Computed values

We ran r2SCAN on tetragonal Sr2Au4GaAl3 (P-4m2, No. 115) and found that its bulk modulus B_0 is 81 GPa.

When orthorhombic MgRuAs (Pnma, No. 62) is calculated with r2SCAN, the bulk modulus B_0 is 138 GPa.

When orthorhombic Ir6Zn5Ge (Cmmm, No. 65) is calculated with r2SCAN, the bulk modulus B_0 is 236 GPa.

We ran r2SCAN+U on V6O13 (Fmmm) and found that its bulk modulus B_0 is 181 GPa.

When FeRhGe (P4/nmm) is calculated with r2SCAN, the bulk modulus B_0 is 188 GPa.

We ran r2SCAN on hexagonal V3InC2 (P6_3/mmc, No. 194) and found that its bulk modulus B_0 is 179 GPa.

We ran r2SCAN+rVV10 on tetragonal Y2AgBi4 (P-4m2, No. 115) and found that its bulk modulus B_0 is 64 GPa.

When cubic Sr4MgFe3O12 (Im-3m, No. 229) is calculated with r2SCAN+U, the bulk modulus B_0 is 141 GPa.

We ran r2SCAN on hexagonal sodium zinc arsenate (P6_3, No. 173) and found that its bulk modulus B_0 is 43 GPa.

We ran r2SCAN+rVV10 on HgAsP (Cm) and found that its bulk modulus B_0 is 40 GPa.

When rhombohedral Ba6NiPdAu2 (R3, No. 146) is calculated with r2SCAN, the bulk modulus B_0 is 21 GPa.

We ran r2SCAN on Ca4ZrTi3Ge4O20 (P-1) and found that its bulk modulus B_0 is 116 GPa.

We ran r2SCAN on cubic Pb2MgReO6 (Fm-3m, No. 225) and found that its bulk modulus B_0 is 146 GPa.

When Sr3ZnBi (C2/m) is calculated with r2SCAN+rVV10, the bulk modulus B_0 is 24 GPa.

We ran r2SCAN+rVV10 on monoclinic AlNSBr3 (P2_1/c, No. 14) and found that its bulk modulus B_0 is 14 GPa.

We ran r2SCAN on orthorhombic Zr2Fe3Ga4 (Fmmm, No. 69) and found that its bulk modulus B_0 is 132 GPa.